Task: estimate the r2SCAN result for Au1 Mg8 Pd2 (C2/m, #12).
Answer: interband part of Im ε(ω) at a photon energy of 3 eV 6.0 and interband part of Im ε(ω) at a photon energy of 5 eV 2.3

Task: estimate the r2SCAN result for Cr2 O8 Sr1 Zn1 (R-3, #148).
Answer: Zn quadrupolar coupling constant C_Q (absolute value) 1.80 MHz, highest ν_NQR(Zn) 0.540 MHz, EFG tensor eigenvalue V_zz for Cr 2.72 ×10²¹ V/m², η_Q(Cr) 0.00, Cr quadrupolar coupling constant C_Q (absolute value) 9.86 MHz and highest ν_NQR(Cr) 4.93 MHz

Q: What does HSE06 give for As1 F2 O1 Sb1 Sr2 Ti2 (I4mm, #107)?
A: The calculated direct gap E_g^dir is 0.47 eV and the calculated band gap with SOC is 0.31 eV.

Q: What does r²SCAN+rVV10 give for C12H14N2O (P2_1, #4)?
A: The B/G ratio is 2.21, the speed of sound (longitudinal) is 3.89 km s⁻¹, the transverse speed of sound is 2.06 km s⁻¹, the mean acoustic wave velocity is 2.31 km s⁻¹, the θ_Debye is 330 K and the glass limit of κ_lat is 1.0 W/m·K.

Task: estimate the r²SCAN+rVV10 result for Mg1 Sb1 (Pbca, #61).
Answer: Sb quadrupolar coupling constant C_Q (absolute value) 462 MHz and highest ν_NQR(Sb) 138 MHz

Q: What does r²SCAN+SOC give for InMoO4F (C2/m)?
A: The energy separation of the spin-split valence bands is 0.00 meV, the coefficient α of the SOC-induced valence-band spin splitting is 0.00 eV Å, the conduction-band spin splitting is 0.00 meV and the conduction band spin splitting parameter α_c is 0.00 eV Å.

Task: estimate the r²SCAN+rVV10 result for Al1 Cs1 H8 N4 (P4/n, #85).
Answer: occupation n_1s per H atom 0.4 and H 1s-band center vs. VBM (occupied states) -5.92 eV

Q: What does r2SCAN give for Ag1 Ga5 Zn8 (I-4, #82)?
A: The width of the hyperbolic region is 0.00 eV and the absorptive part ε_2 of the interband dielectric function averaged from 800 to 2500 nm is 91.

Task: estimate the r²SCAN+U result for Na2CaCoF6 (P21/c).
Answer: occupation n_3d per Co atom 7.1, Co 3d-band center vs. VBM (occupied states) -2.07 eV, occupation n_2p per F atom 5.8 and F 2p-band center vs. VBM (occupied states) -3.61 eV

Task: estimate the r2SCAN result for Cd1 Eu1 Sn1 (P6_3mc, #186).
Answer: plasma frequency ω_p 1.47 eV, RMS Fermi velocity 4.20 ×10⁵ m/s, product of electrical resistivity ρ and carrier mean free path λ 98.9 ×10⁻¹⁶ Ω m², smallest intraband plasma frequency 1.08 eV, largest intraband plasma frequency 1.64 eV and resistivity–mean free path product along the best axis 82.0 ×10⁻¹⁶ Ω m²

Q: What does r²SCAN+rVV10 give for C12H34Cl2N4O2P2Pt (P-1, #2)?
A: The ΔE_f is -0.34 eV per atom.

Q: What does r²SCAN+rVV10 shifted to the HSE06 gap give for C6H6FeN3O2S (P-1, #2)?
A: The calculated absorption edge offset above E_g is 0.08 eV, the threshold energy for direct absorption of 10 per micrometer is 2.82 eV, the direct absorption coefficient at 589 nm is 0.00 per μm and the ideal solar cell efficiency for a 0.5 μm thick absorber with direct absorption only is 12.7 %.